DFT results

When Nb2 Pd3 Se8 (Pbam, #55) (-2.4% (010) biaxial strain) is calculated with DFT (PBE), the volume is 23 Å³/atom. We ran HSEsol on Bi2 O6 Pb1 Sn1 (R-3, #148) and found that its calculated band gap is 2.6 eV. When Al5 Co1 Cu1 (Cm, #8) (+1.2% axial strain in the [010] direction) is calculated with LAK, the density of states within about 0.2 eV of the Fermi level is 0.312 states/eV per atom. We ran MACE-MPA-0 (machine-learned potential) on As3 Bi1 Ga7 N3 (R3m, #160) and found that its bulk modulus is 39 GPa. When InGaSe2 (P3m1) (+3% uniaxial strain along [11-20]) is calculated with PBEsol+D3(BJ), the energy relative to the unstrained cell is 4.480 meV/atom and the uniaxial stress, positive in tension is 1.825 GPa. When Br1 Cu1 Mg1 P1 (P4/mmm, #123) is calculated with PBEsol+D3(BJ), the density of states within about 0.2 eV of the Fermi level is 0.615 states/eV per atom and the mean Fermi velocity is 4.182 10⁵ m/s. We ran DFT (PBEsol) on macedonite (PbTiO3) (-0.8% axial strain in the [110] direction) and found that its calculated smallest direct gap is 2.336 eV. We ran DFT (PBE) on GeCd3Zn2O6 (P3m1) and found that its density is 5.862 g/cm³, its mean distance to the nearest neighbour is 2.061 Å, its lattice constant a is 3.562 Å, its lattice constant c is 32.83 Å and its mean distance from the Ge site to its 4 nearest neighbours is 2.026 Å. Experimentally, Gd2O3 (Ia-3) has a formation enthalpy of -1819.6 kJ/mol (298.15 K). We ran DFT (PBEsol) on A-Gd2O3 and found that its formation energy is -3.6 eV/atom. When Bi1 Na1 Se2 (R-3m, #166) is calculated with DFT (PBE), the volume is 28 Å³/atom. We ran DFT (LDA) on Ge1 Sn1 Te2 (Pmn2_1, #31) (remark: doubtful) and found that its density of states within about 0.2 eV of the Fermi level is 0.040 states/eV per atom. We ran DFT (LDA) on As1 B4 N1 Sb2 (R3m, #160) and found that its volume is 14 Å³/atom.